Computed values

MoLiO<sub>2</sub> (I4<sub>1</sub>/amd); r2SCAN+U; density: 5.65 g/cm³; energy above competing phases: -36 meV/atom
GaW<sub>2</sub> (Cmcm); r²SCAN; density: 14.71 g/cm³; cohesive energy: 6.08 eV/atom; states at Fermi level: 0.325 per eV per atom
MoFe3Al8 (P4/mmm); r²SCAN; density: 4.96 g/cm³; energy above competing phases: 92 meV/atom; cohesive energy: 4.23 eV/atom; states at Fermi level: 0.31 per eV per atom
CoSbO2(PO4) (P-1); r2SCAN+U+rVV10; density: 4.95 g/cm³; energy above competing phases: 95 meV/atom
BaY2TiO6 (P63/mcm); r²SCAN; density: 4.24 g/cm³; energy above competing phases: 153 meV/atom; cohesive energy: 6.69 eV/atom
Cr<sub>2</sub>PbBaO<sub>5</sub> (P4/mmm); r2SCAN+U; density: 7.10 g/cm³; energy above competing phases: 238 meV/atom; states at Fermi level: 0.06 per eV per atom
Mn<sub>4</sub>Si<sub>3</sub> (R-3), treated as non-magnetic; r²SCAN; density: 6.82 g/cm³; cohesive energy: 3.91 eV/atom; states at Fermi level: 1.146 per eV per atom
PtTe (R-3m); r²SCAN; density: 10.89 g/cm³; energy above competing phases: 143 meV/atom; cohesive energy: 4.21 eV/atom; states at Fermi level: 0.50 per eV per atom
Zn<sub>3</sub>BaO<sub>4</sub> (P2<sub>1</sub>); r²SCAN; density: 5.87 g/cm³; energy above competing phases: 63 meV/atom; cohesive energy: 4.11 eV/atom
Mo<sub>2</sub>ScN<sub>3</sub> (P6<sub>3</sub>/mmc); r²SCAN; density: 7.48 g/cm³; energy above competing phases: 135 meV/atom; cohesive energy: 5.89 eV/atom; states at Fermi level: 0.60 per eV per atom
Mn<sub>5</sub>Sc (Amm2); r²SCAN; density: 5.35 g/cm³; cohesive energy: 3.39 eV/atom; states at Fermi level: 0.114 per eV per atom
Sn<sub>2</sub>Al<sub>2</sub>CuP<sub>5</sub> (C2); r²SCAN; density: 3.90 g/cm³; energy above competing phases: 10 meV/atom; cohesive energy: 3.81 eV/atom
CuSnO<sub>6</sub>H<sub>6</sub> (P-1); r2SCAN+rVV10; density: 4.12 g/cm³; energy above competing phases: 17 meV/atom; cohesive energy: 3.97 eV/atom
InCu<sub>5</sub>Se<sub>4</sub> (P1); r2SCAN+rVV10; density: 6.32 g/cm³; energy above competing phases: 74 meV/atom; cohesive energy: 3.64 eV/atom; states at Fermi level: 0.02 per eV per atom
ZnReNb<sub>4</sub>Si<sub>9</sub> (C2); r²SCAN; density: 6.78 g/cm³; energy above competing phases: 65 meV/atom; cohesive energy: 5.54 eV/atom; states at Fermi level: 0.36 per eV per atom
HfSiF<sub>8</sub> (P-1); r2SCAN+rVV10; density: 4.33 g/cm³; energy above competing phases: 39 meV/atom; cohesive energy: 5.58 eV/atom
Ta<sub>2</sub>ZrC (P6<sub>3</sub>/mmc), treated as non-magnetic; r²SCAN; density: 11.95 g/cm³; cohesive energy: 7.68 eV/atom; states at Fermi level: 0.882 per eV per atom
CuBe4Zn3P5 (Imm2); r²SCAN; density: 3.83 g/cm³; energy above competing phases: 42 meV/atom; cohesive energy: 3.37 eV/atom
SnSiF (P2/c); r2SCAN+rVV10; density: 4.46 g/cm³; energy above competing phases: 98 meV/atom; cohesive energy: 4.38 eV/atom; states at Fermi level: 0.19 per eV per atom
GeSe<sub>3</sub> (P2<sub>1</sub>/c); r2SCAN+rVV10; density: 4.66 g/cm³; energy above competing phases: 25 meV/atom; cohesive energy: 3.24 eV/atom [experimental value: GeSe3 (amorphous): density = 4.355 g/cm³ (293 K)]
CuSe (R-3m); r2SCAN+rVV10; density: 5.93 g/cm³; energy above competing phases: 72 meV/atom; cohesive energy: 3.53 eV/atom; states at Fermi level: 0.60 per eV per atom [experimental value: CuSe (P63/mmc): cohesive energy = 603 kJ/mol (heats of formation); CuSe (klockmannite, P63/mmc): density = 5.99 g/cm³ (natural mineral)]
TaN<sub>2</sub> (tantalum dinitride) (C2/m); r²SCAN; density: 10.00 g/cm³; energy above competing phases: 89 meV/atom; cohesive energy: 6.89 eV/atom
Mg<sub>5</sub>P<sub>2</sub>Te<sub>2</sub> (P-4m2); r2SCAN+rVV10; density: 3.03 g/cm³; energy above competing phases: 67 meV/atom; cohesive energy: 3.19 eV/atom
Bi<sub>2</sub>ZnAgNi (P1); r2SCAN+rVV10; density: 9.55 g/cm³; energy above competing phases: 56 meV/atom; cohesive energy: 3.02 eV/atom; states at Fermi level: 0.26 per eV per atom
AlTiMn<sub>2</sub> (Fm-3m); r²SCAN; density: 5.72 g/cm³; energy above competing phases: -6 meV/atom; cohesive energy: 3.98 eV/atom; states at Fermi level: 0.47 per eV per atom
BiTlCd<sub>4</sub>As<sub>4</sub> (P2/m); r2SCAN+rVV10; density: 7.68 g/cm³; energy above competing phases: 34 meV/atom; cohesive energy: 2.34 eV/atom; states at Fermi level: 0.05 per eV per atom
rock-salt MgS (Fm-3m); r²SCAN; density: 2.66 g/cm³; energy above competing phases: -842 meV/atom; cohesive energy: 4.01 eV/atom [experimental value: density = 2.68 g/cm³ (cubic, theoretical density), cohesive energy = 185 kcal/mol (six-coordinate structure)]
Al2SnSi2 (P63/mmc); r²SCAN; density: 3.21 g/cm³; energy above competing phases: 228 meV/atom; cohesive energy: 3.73 eV/atom; states at Fermi level: 0.19 per eV per atom
TiCuO<sub>2</sub> (C2/m); r2SCAN+U; density: 5.09 g/cm³; energy above competing phases: 93 meV/atom; states at Fermi level: 0.10 per eV per atom
rock-salt rubidium fluoride; r2SCAN+rVV10; density: 3.98 g/cm³; energy above competing phases: -543 meV/atom; cohesive energy: 3.78 eV/atom [experimental value: density = 3.86 g/cm³ (halite type), cohesive energy = 3.8 eV per atom (NaCl structure)]
In<sub>9</sub>B (P-1); r²SCAN; density: 6.96 g/cm³; cohesive energy: 2.74 eV/atom; states at Fermi level: 0.40 per eV per atom
Th<sub>2</sub>SrH<sub>6</sub> (Immm); r²SCAN; density: 7.22 g/cm³; energy above competing phases: -9 meV/atom; cohesive energy: 3.68 eV/atom; states at Fermi level: 0.25 per eV per atom